the reaction Ru(Me-amd)2(CO)2* → Ru(CH3NC(CH3)NCH2)(Me-amd)(CO)2* + H* on Al-terminated RuAl(100) precovered with 1.9 CH3CH(CH2)CH3 per nm², 1.61 nm² cell, Me-amd: N,N'-dimethylacetamidinate / harmonic transition-state theory on optB88-vdW//rev-vdW-DF2 (remark: the same calculation in rev-vdW-DF2 missed its lab check on clean surfaces' barriers; any barrier to entering the layer is left out; may be too fast, as any rise to the separated fragments isn't counted) / log10 γ (reaction probability per gas-phase collision with the surface, no blocking by the layer, 300 °C) 0.0
ordered ZnSe₀.₂₅S₀.₇₅ in P4̄3m, copper interstitial defect, ordered compound, μi set to the pure elements / r2SCAN with HSE06 band edges (remark: a lower state may be missing; not checked against measurements) / formation energy ΔEf with the Fermi level at the center of the bandgap 1.43 eV / preferred defect charge q with the electron chemical potential at mid-gap 1 e
diamond cubic Si in Fd-3m, Al on Si's site next to B on Si's site, net spin 0 μB at charge 0 and 1 μB at charge -1 / HISS / generalised configuration coordinate offset ΔQ between the 0 and -1 charge states 2.66 amu^½ Å / largest atom displacement on changing charge state, 0/-1 0.43 Å
SiH₂I₂ on CoSi(100) with mixed Co/Si termination and an iPr-amd precoverage of 1.3 per nm², 1.56 nm² cell, iPr-amd: N,N'-diisopropylacetamidinate / rev-vdW-DF2 (remark: this method missed its lab check on clean surfaces) / E_ads (negative if bound) -2.10 eV
amorphous In-Zn oxide (In:Zn = 1:5), Zn atom (bonded to 4 O; 3.89 Å from the defect) at interstitial H (charge -1; as H on metal; nearest metals Zn at 1.7 Å, Zn at 1.7 Å, Zn at 1.7 Å, Zn at 3.3 Å and Zn at 3.4 Å) / r2SCAN (remark: such values missed their lab check; a learned potential made the glass; usually not the lowest form at this charge) / ⁶⁷Zn NQCC (C_Q) -18.3 MHz / quadrupole asymmetry parameter η 0.84
rock salt Zn0.67Mg0.33O with Al on 8.33% of the cation sites and compensating vacancies on 4.17% of the cation sites, stress-free, one quasi-random Zn26Mg16Al4O48 cell / PBEsol (remark: the same calculation in HSE06 missed its lab check) / theoretical E_gap (counting any defect levels) 1.83 eV
4H-SiC in P63mc, Sc on Si's site next to Si on C's site, 4H polytype, charge +3, on the Si site with 4 C at 1.88 to 1.89 Å and the C site with 4 Si at 1.89 Å / r2SCAN (remark: such values missed their lab check) / mean initial-state C 1s binding energy shift of 2 atoms at 2.1 Å from the defect centre, relative to the pristine crystal 1.69 eV / C 1s binding energy shift relative to defect-free bulk in the initial-state approximation (single atom 2.3 Å from the defect centre) 1.64 eV / average initial-state C 1s core-level shift (CLS, binding-energy scale) from pristine bulk for 3 atoms in the shell 3.3 Å from the defect center, lower in value of the shell's 2 environments 1.55 eV / initial-state chemical shift of the carbon 1s binding energy, referenced to the perfect lattice, for the atom with the higher value of 2 distinct kinds lying 3.3 Å from the centre of the defect 1.60 eV / C 1s binding energy shift relative to defect-free bulk in the initial-state approximation (single atom 3.5 Å from the defect centre) 2.28 eV
HfO2 in Pca21, La on Hf's site next to interstitial H, charge +1, spin 1/2, about C1 symmetry, nucleus: Hf with 7 O at 2.02 to 2.26 Å, 4.02 Å from the atom with the most spin / r2SCAN on HSE06 geometries (remark: a lower, rearranged state exists; the electron may be partly the host's own; the isotropic part lacks core polarization) / ¹⁷⁷Hf Fermi contact hyperfine interaction 11.9 MHz / dipolar ¹⁷⁷Hf hyperfine coupling constant T (A∥ = a_iso + 2T) 4.84 MHz
amorphous SiO₂ sandwiched between TiN(001) electrodes with 1.7 additional O atoms/nm², interstitial O (1.8 Å into the amorphous SiO2 from the electrode's outer plane; nearest its centre are O at 0.0 Å, Si at 1.6 Å and Ti at 1.8 Å) in a stack / PBEsol on r2SCAN geometries (remark: atoms' shifts narrowly missed their lab check; one small model of the interface) / initial-state contribution to the defect-induced Ti 2p binding-energy shift of an atom 3.8 Å from the defect's center 0.03 eV / initial-state contribution to the defect-induced Si 2p binding-energy shift of an atom 3.8 Å from the defect's center -0.51 eV
reaction Ru(EtCp)(dmpd)* + O* → Ru(CH3C(CH2)CHC(CH2)CH2)(EtCp)* + OH* on Ru(10-15) precovered with 5.9 O per nm², 1.69 nm² cell, dmpd: 2,4-dimethylpentadienyl / rev-vdW-DF2 (remark: this method missed its lab check on clean surfaces' barriers; the layer rearranges into a higher form than its reference, and a lower one may exist; the barrier may be far too high, as the path may not begin at the reactant's lowest pose; the search may have missed a lower arrangement of the layer) / activation energy relative to the separately adsorbed reactants 2.25 eV
zinc-blende GaAs in F-43m, Mg on Ga's site next to interstitial Li, charge 0, atom: Li with 4 As at 2.48 to 2.51 Å, 1 Mg at 2.89 Å and 5 Ga at 2.89 to 2.92 Å, part of the defect / PBEsol ΔSCF on r2SCAN geometries (remark: such values missed their lab check, which had only other elements; one k-point can split like atoms by about 0.3 eV; less sure, as charge may have moved towards the hole) / Li 1s BE shift referenced to the lithium-on-gallium defect with charge -2 2.43 eV
MoBr₄* → MoBr₃* + Br* on Mo(110) precovered with 7.1 CH₃/nm², slab cell with a surface area of 1.12 nm² / r2SCAN+rVV10//rev-vdW-DF2 (remark: the same calculation in rev-vdW-DF2 missed its lab check on clean surfaces' barriers; the clean surface's value is doubtful) / coverage-induced shift of the transition-state energy from its clean-surface value, both relative to the gas phase 5.29 eV
amorphous In-Ga-Zn oxide (In:Ga:Zn = 2:3:1), Ga atom (bonded to 4 O; 3.90 Å from the defect) (the higher in shift of 2 such) at an O vacancy (charge 0; the missing O was bonded to 1 In and 2 Ga; nearest metals Ga at 1.7 Å, Ga at 1.8 Å, In at 2.6 Å, In at 3.2 Å and Zn at 3.5 Å) / r2SCAN (remark: not checked against measurements; a learned potential made the glass; with the core hole its sign may differ) / initial-state Ga 1s core-level shift (CLS) from the mean Ga binding energy in the defect-free film -0.08 eV / initial-state Ga 1s core-level shift (CLS) from the same atom's binding energy in the pristine structure -0.01 eV
Mg on one top-plane N site of the N-terminated ε-TaN(101̄1) surface, Mg displaced from the lattice site after relaxation / rev-vdW-DF2 (remark: this method missed its lab check on pure metals) / substitution energy of Mg for N, Mg from solid Mg, N returned to gaseous NH₃ minus 3/2 H₂ 1.80 eV
corundum (Al₂O₃), germanium–magnesium complex (Ge_{Al}–Mg_{Al}), charge -1, spin 1/2, about C3 symmetry, nucleus: O with 3 Al at 1.82 to 1.94 Å and 1 Ge at 2.04 Å, 2.04 Å from the atom with the most spin, mean of 3 alike / DD-PBE0 on HSE06 geometries (remark: this charge is never the stable one) / a_iso(¹⁷O) -138 MHz / axial component of the ¹⁷O hyperfine tensor, (A∥ − A_iso)/2 -19.9 MHz / nuclear quadrupole coupling constant of ¹⁷O 2.44 MHz / ∫(ρ↑ − ρ↓) dV over the atom's Voronoi cell 0.121 electrons
Zn interstitial near the amorphous HfO₂/amorphous In₃GaZn₂O₈ interface, 2.7 Å into the amorphous In3GaZn2O8 from interface 2, bonded to 4 O at charge +2, Fermi level at the VBM of amorphous In3GaZn2O8, against hcp Zn / HSE06 (remark: one site in one model; includes a wider rearrangement of the stack; the defect moves or rebonds away from this site; a hybrid's energy for a metal is a doubtful reference; not checked against measurements) / ΔHf (q = +2) -5.03 eV